orthorhombic Li5CoCl8 (Cmmm) / r2SCAN+U shifted to the HSE06 gap / lowest photon energy with direct absorption coefficient α_dir ≥ 1 μm⁻¹: 3.78 eV / calculated absorption onset energy minus bandgap: 0.15 eV / lowest photon energy with direct absorption coefficient α_dir ≥ 10 μm⁻¹: 3.85 eV / α_dir(589 nm): 0.00 per μm / maximum theoretical PV efficiency for a 0.5-micrometer-thick absorber (direct absorption only): 0.3 %
orthorhombic Cu2GeSe2S (Cmc2_1) / r2SCAN meta-GGA / average electron effective mass: 0.10 mₑ
monoclinic CsB7O10(OH)2 (C2/c) / r2SCAN meta-GGA / dE_g/dP: 97.8 meV/GPa / calculated bandgap volume deformation potential αV: -3.29 eV / calculated hydrostatic deformation potential of the lowest direct gap (dE/d ln V): -3.20 eV / bulk modulus: 33.6 GPa
monoclinic KPb2SbCl8 (P2/m) / r2SCAN+rVV10 / average partial charge on potassium by Bader partitioning: 0.86 e / average partial charge on lead by Bader partitioning: 1.35 e / average partial charge on antimony by Bader partitioning: 1.73 e / average partial charge on chlorine by Bader partitioning: -0.66 e